Simulation summary

A15 Cr$_{3}$Rh (Pm$\bar{3}$n), Y$_{\mathrm{Cr}}$, 1/24 substitution | r2SCAN+rVV10 (remark: doubtful: the cells may differ in a second way, such as a distortion that only some of them made, so their differences needn't come from the stated change) | substitution energy -3.96 eV
Ir3ZnGa2 (P4/mmm), Ni substituting for Zn, 1 in 4 | BEEF-vdW (remark: doubtful: it includes the strain energy of another functional's geometry) | substitution energy 0.86 eV
α-germanium, Ru$_{\mathrm{Ge}}$, 1/54 substitution | PET-OMat-S+D3(BJ) (machine-learned potential) | substitution energy 1.79 eV
SrZn$_{11}$ (I4$_{1}$/amd), Ga$_{\mathrm{Zn}}$ (site 3 of 3), 1/22 substitution | DFT (PBEsol) | substitution energy 0.10 eV
Ti$_{2}$NbCo$_{6}$Al$_{3}$ (Pmm2), Ta$_{\mathrm{Ti}}$ (next to 4 Al and 8 Co), 1/8 substitution | PET-OMat-S (machine-learned potential) | substitution energy 0.91 eV
ordered Mg$_{0.5}$Cd$_{0.5}$S (P3m1), In$_{\mathrm{Cd}}$ (site 2 of 3), 1/9 substitution | DFT-LDA (remark: doubtful: it includes the strain energy of another functional's geometry) | substitution energy 1.03 eV
K$_{3}$B$_{6}$O$_{10}$Br (R3m), Sr$_{\mathrm{K}}$, 1/6 substitution | BLYP (remark: doubtful: it includes the strain energy of another functional's geometry) | substitution energy 0.98 eV
TaW$_{3}$Se$_{5}$Te$_{3}$ (P3m1), Cl$_{\mathrm{Se}}$ (site 1 of 5), 1/15 substitution | r2SCAN+rVV10 | substitution energy 0.76 eV
Nb4WC2N3 (P-6m2), Bi substituting for W, 1 in 4 | DFT (PBEsol) | substitution energy 6.20 eV
Ti$_{3}$VSi$_{8}$ (C2), Ga$_{\mathrm{Si}}$ (site 5 of 6), 1/24 substitution | r2SCAN+SOC | substitution energy -0.11 eV
MnAl (Pm-3m), Zr substituting for Mn, 1 in 16 | PET-OMat-S (machine-learned potential) | substitution energy 1.14 eV
Y$_{2}$Au$_{3}$Al$_{4}$Sn (C222), Hg$_{\mathrm{Al}}$ (site 1 of 3), 1/12 substitution | HSE06 hybrid DFT (remark: doubtful: it includes the strain energy of another functional's geometry) | substitution energy 1.35 eV
Ti2Pt3Zn2 (R-3m), Ga substituting for Zn, 1 in 8 | HSE06 hybrid DFT (remark: doubtful: it includes the strain energy of another functional's geometry) | substitution energy -0.06 eV
FePt$_{6}$Cu (P4/mmm), Ga$_{\mathrm{Cu}}$, 1/4 substitution | r2SCAN meta-GGA (remark: doubtful: it includes the strain energy of another functional's geometry) | substitution energy -1.18 eV
Ca$_{3}$Ni$_{2}$Zn$_{2}$Sb$_{4}$ (P$\bar{3}$m1), Al$_{\mathrm{Zn}}$, 1/6 substitution | r2SCAN+SOC (remark: doubtful: it includes the strain energy of another functional's geometry) | substitution energy -0.17 eV
Co$_{6}$Hf$_{2}$ZrSi$_{6}$ (Fmmm), Ga$_{\mathrm{Si}}$ (site 2 of 2), 1/18 substitution | HSE06 hybrid DFT | substitution energy 1.30 eV
LaCoGa6 (P4/mmm), In substituting for Ga (next to 2 Co and 3 Ga), 1 in 24 | vdW-DF3-opt1 (remark: doubtful: it includes the strain energy of another functional's geometry) | substitution energy 0.49 eV
chalcopyrite AIS, Sc$_{\mathrm{Ag}}$, 1/8 substitution | DFT (PBEsol) (remark: doubtful) | substitution energy -1.51 eV
Au$_{4}$Sn$_{2}$Sb (P2$_{1}$/m), Ag$_{\mathrm{Au}}$ (7-fold site), 1/16 substitution | HSE06 hybrid DFT | substitution energy 0.36 eV
antiperovskite Sr$_{3}$SnO (Pm$\bar{3}$m), S$_{\mathrm{O}}$, 1/7 substitution | r2SCAN+D3(BJ)-ATM | substitution energy 2.34 eV
Y$_{3}$SnC (Pm$\bar{3}$m), In$_{\mathrm{Sn}}$, 1/8 substitution | HSE06 hybrid DFT (remark: doubtful: it includes the strain energy of another functional's geometry) | substitution energy 0.28 eV
wurtzite GaN (P63mc), Rh substituting for Ga, 1 in 18 | r2SCAN meta-GGA | substitution energy 4.91 eV
TiIrGe (P63/mmc), Zr substituting for Ti, 1 in 12 | SG4 (remark: doubtful: it includes the strain energy of another functional's geometry) | substitution energy -0.04 eV
SnC (tin carbide) (R$\bar{3}$m), Li$_{\mathrm{Sn}}$, 1/14 substitution | DFT (PBEsol) | substitution energy -0.48 eV